Q: What does DFT (r2SCAN) give for anti-NiAs-type NbN?
A: The D(E) averaged from about 0.4 eV below to about 0.4 eV above EF is 0.189 states/eV per atom.

Task: estimate the PET-OMat-S (machine-learned potential) result for a neutral Ni antisite on the Mn site (NiMn) in B2 MnNi (supercell of 32 atoms, under nickel-rich conditions).
Answer: ΔEf 0.17 eV

Q: What does DFT-LDA give for a Ti₂NP(112̄0) slab in R3̄m (slab thickness = 9.5 Å)?
A: The work function Φ is 4.29 eV.

Q: What does DFT (r2SCAN) give for neutral interstitial H (Hᵢ) in HfMgB₄ in Pmmm (24-atom simulation cell)?
A: The D(E) averaged from about 0.4 eV below to about 0.4 eV above EF is 0.177 states/eV per atom.

Q: What does SevenNet-l3i5+D3(BJ) (machine-learned potential) give for O at the F position (OF) (site 4 of 4) in Al₂GaF₉ in Cmmm (sublattice concentration 1/18)?
A: The ΔE_sub is 3.75 eV.

Q: What does DFT (PBE) give for a baddeleyite-type HfO₂(0 1 0) slab (slab thickness = 7.8 Å) (remark: doubtful: it includes the strain energy of another functional's geometry)?
A: The surface energy is 2.52 J/m^2.

Q: What does DFT (PBE) give for the (100) surface of NaGeNO in Pca21 (8.4 Å film)?
A: The electron affinity is 3.26 eV.

Q: What does PET-MAD-S 1.6 (machine-learned potential) give for a RuTeSe(0 1 0) slab in Pmn2₁ (slab thickness = 18.5 Å)?
A: The surface energy is 0.97 J/m^2.